Simulation summary

Co₂NiSi₂Ti in Pmc2₁ (1 + 1 superlattice) was studied in DFT (r2SCAN), where its density of electronic states g(E) within roughly 0.4 eV on either side of the Fermi level equals 0.690 states/eV per atom.
Within DFT-PBEsol, S₂SeTeZr₂ in P3m1 is found to have a density of electronic states g(E) within roughly 0.4 eV on either side of the Fermi level of 0.193 states/eV per atom.
Al₂In₂NPSb₂ in P3m1 (1 + 1 superlattice) was studied in DFT-PBE, where its density of electronic states g(E) within roughly 0.4 eV on either side of the Fermi level equals 0.157 states/eV per atom.
Within DFT-PBEsol, C₂HfMoN₂Zr₂ in Pm (2 + 2 superlattice) is found to have a density of electronic states g(E) within roughly 0.4 eV on either side of the Fermi level of 0.423 states/eV per atom.
Within DFT (LDA), Co₂MoRu₄W in P-6m2 (2 + 2 superlattice) is found to have a density of electronic states g(E) within roughly 0.4 eV on either side of the Fermi level of 1.183 states/eV per atom, a near-EF spin polarization of -0.14 % and a largest on-site spin moment of 0.905 Bohr magnetons.
Ge₂PdPt₃Si₂ in P1 (2 + 2 superlattice) was studied in DFT-PBE, where its density of electronic states g(E) within roughly 0.4 eV on either side of the Fermi level equals 0.282 states/eV per atom.
Within RPBE, CoMnY in Imma is found to have a density of electronic states g(E) within roughly 0.4 eV on either side of the Fermi level of 1.041 states/eV per atom, a near-EF spin polarization of -9.35 % and a largest on-site spin moment of 2.368 Bohr magnetons.
Fe₃Mn₃Sn₂ in P-6m2 was studied in DFT-PBE, where its density of electronic states g(E) within roughly 0.4 eV on either side of the Fermi level equals 0.849 states/eV per atom, its near-EF spin polarization equals 15.16 % and its largest on-site spin moment equals 1.900 Bohr magnetons.
Within PBE+D3(BJ), GePbSiSn in Pm (1 + 1 superlattice) is found to have a density of electronic states g(E) within roughly 0.4 eV on either side of the Fermi level of 0.201 states/eV per atom.
Within DFT-PBE, GeMoSiTi in P3m1 (3 + 3 superlattice) is found to have a density of electronic states g(E) within roughly 0.4 eV on either side of the Fermi level of 0.618 states/eV per atom.
CoNiPdPt in Pmmm was studied in DFT-PBE, where its density of electronic states g(E) within roughly 0.4 eV on either side of the Fermi level equals 1.334 states/eV per atom, its near-EF spin polarization equals -60.14 % and its largest on-site spin moment equals 1.913 Bohr magnetons.
Within PW91, SnSb in P6/mmm (3 + 3 superlattice) is found to have a density of electronic states g(E) within roughly 0.4 eV on either side of the Fermi level of 0.542 states/eV per atom.
MoSSe₂TeV in P3m1 (1 + 1 superlattice) was studied in LDA (VWN), where its density of electronic states g(E) within roughly 0.4 eV on either side of the Fermi level equals 0.422 states/eV per atom, its near-EF spin polarization equals -11.62 % and its largest on-site spin moment equals 0.494 Bohr magnetons.
Within GFN1-xTB (tight binding), MoNb₂S₂Se₆W in Pmm2 (1 + 1 superlattice) is found to have a density of electronic states g(E) within roughly 0.4 eV on either side of the Fermi level of 0.560 states/eV per atom.
Within DFT (LDA), Co₂GePd₂Si₃ in Pm is found to have a density of electronic states g(E) within roughly 0.4 eV on either side of the Fermi level of 0.313 states/eV per atom.
Within WC, AsC₂PV₄ in P-3m1 (2 + 2 superlattice) is found to have a density of electronic states g(E) within roughly 0.4 eV on either side of the Fermi level of 0.534 states/eV per atom.
Pb₄Zn in Ccce was studied in DFT-PBE (remark: doubtful), where its density of electronic states g(E) within roughly 0.4 eV on either side of the Fermi level equals 0.476 states/eV per atom.
C₂Hf₃N₂Zr₃ in R32 (1 + 1 superlattice) was studied in DFT-PBEsol, where its density of electronic states g(E) within roughly 0.4 eV on either side of the Fermi level equals 0.578 states/eV per atom.
C₄LaNi₂Y in Pmm2 (1 + 1 superlattice) was studied in DFT-PBE, where its density of electronic states g(E) within roughly 0.4 eV on either side of the Fermi level equals 0.373 states/eV per atom.
AsCd₂EuSb in P-3m1 (2 + 2 superlattice) was studied in RPBE (remark: doubtful), where its density of electronic states g(E) within roughly 0.4 eV on either side of the Fermi level equals 0.067 states/eV per atom and its near-EF spin polarization equals 36.44 %.
Within DFT-PBE, CoFeNiPt in Pmmm is found to have a density of electronic states g(E) within roughly 0.4 eV on either side of the Fermi level of 0.826 states/eV per atom, a near-EF spin polarization of -46.35 % and a largest on-site spin moment of 2.916 Bohr magnetons.
Within DFT-PBEsol, TaSnC2 in P3m1 (4 + 4 superlattice) is found to have a density of electronic states g(E) within roughly 0.4 eV on either side of the Fermi level of 0.251 states/eV per atom.
AuPd in P-6m2 was studied in DFT (LDA), where its density of electronic states g(E) within roughly 0.4 eV on either side of the Fermi level equals 0.666 states/eV per atom.
tungsten digermanide in I4/mmm was studied in DFT-PBE, where its density of electronic states g(E) within roughly 0.4 eV on either side of the Fermi level equals 0.287 states/eV per atom.